Calculated properties

α-quartz SiO2 (P3221), F on O's site next to a vacancy of Si, charge -2, spin 1/2, about C1 symmetry, nucleus: O with 2 Si at 1.61 to 1.65 Å, 2.64 Å from the atom with the most spin
functional: PBEsol on HSE06 geometries
remark: HSE06, which gave the structure, may spread the hole too far
¹⁷O Fermi contact term: -15.7 MHz
axial component of the ¹⁷O hyperfine tensor, (A∥ − A_iso)/2: -2.82 MHz
quadrupolar coupling constant χ of oxygen-17: -5.35 MHz
∫(ρ↑ − ρ↓) dV over the atom's Voronoi cell: 0.018 electrons

an isolated pair of neutral Mn and Sr atoms, lowest electronic state found, relative to the separate atoms
functional: scalar-relativistic r²SCAN
remark: not checked against measurements
interatomic potential at 2 Å: 1.791 eV
interatomic potential at 2.2 Å: 1.023 eV
interatomic potential at 2.4 Å: 0.647 eV
interatomic potential at 2.6 Å: 0.238 eV
interatomic potential at 2.8 Å: -0.045 eV
interatomic potential at 3 Å: -0.153 eV

Ru (P6_3/mmc, no. 194), (0001) cleavage through a layer of interstitial H, Γ_H = 31.58 nm⁻² (2 per primitive 2D cell), cell charge q = 0, cleaved between atomic planes spaced by 2.13 Å
functional: RPBE on rescaled r²SCAN geometries
segregation energy per H atom from the bulk to the relaxed fracture surface (negative for an embrittler): -0.89 eV
change in relaxed work of separation ΔW_sep/W_sep,0 relative to the pure crystal: -92.0 %

the Σ9 (111)/(-1-15)[1-10] asymmetric tilt grain boundary in CsCl-type IrAl
functional: r2SCAN meta-GGA
radius of the largest interstitial hole, to the nearest nucleus: 2.12 angstrom